α-cristobalite SiO2(101) surface with 4.9 single silanol groups per nm², surface O atom (bonded to H and Si, and to V of the adsorbate; donating an H bond to O; 0.3 Å below the adsorbate-free surface's top heavy atom) beside intact adsorbed VOCl3, coverage 0.61 per nm² by PBEsol ΔSCF on r2SCAN+rVV10 geometries (remark: its lab check passed, but had no case like this) => O 1s core ionization energy (relative to the vacuum level of the surface with no adsorbate, calibrated using one experimental peak) 538.85 eV, oxygen 1s core-electron binding energy shift (ΔCEBE) from the same level in the substrate 0.91 eV
initially bare a-InGaZnO4 with 3.4 HBr adsorbed per nm², 1.16 nm² cell by r2SCAN+rVV10 (remark: a rebuilt layer, which a real surface needn't reach; one patch of a glass that a learned potential made) => Q_Bader (mean) of added H bound to 1 O 0.61 e, mean H-O bond distance for added H coordinated to 1 O 0.969 Å